[HSE06+SOC] Ge–Al₀.₈₁₂₅Ga₀.₁₈₇₅As₀.₄₃₇₅P₀.₅₆₂₅ heterointerface grown on Ge(110) (remark: this method failed a lab check: barrier for electrons): conduction band step from Ge to Al₀.₈₁₂₅Ga₀.₁₈₇₅As₀.₄₃₇₅P₀.₅₆₂₅ = -0.0278 eV
[r2SCAN+rVV10] Sb₂Te₃(0001) with a Li₂CeP₂(0001) overlayer: work of separation (WoS) = 0.415 J/m^2, minimum distance across the interface d_min = 3.26 Å, interface dipole potential = -0.809 eV
[r2SCAN+rVV10] AlN(0001)B with an Er(0001) overlayer, coincidence cell 2: minimum distance across the interface d_min = 2.41 Å, interface dipole potential = 0.985 eV
[r2SCAN+rVV10 with HSE06 band edges] TeO2 on MoTe2 (remark: this method failed a lab check: barrier for holes): valence band step from TeO₂ to MoTe₂ = 1.57 eV
[r2SCAN+rVV10] Fm-3m BaSe(100) on P42/mnm SnO2(100), fit 2: work of separation (WoS) = 0.914 J/m^2, minimum distance across the interface d_min = 2.51 Å, interface dipole potential = -2.33 eV
[r2SCAN+rVV10] Si(110) with a CdGeAs₂(100) overlayer: work of separation (WoS) = 1.68 J/m^2, minimum distance across the interface d_min = 2.32 Å, interface dipole potential = -0.795 eV
[r2SCAN+rVV10] Rh(001)/Y₂Si₂O₇(110): equilibrium interface separation deq = 2.10 Å
[r2SCAN+rVV10] monolayer Bi2Se3 on Sb(0001): unrelaxed W_sep = 0.263 J/m^2, interfacial separation d_int = 3.25 Å, contact work function = 4.23 eV, vacuum-level shift ΔE_vac upon sheet adsorption = 0.445 eV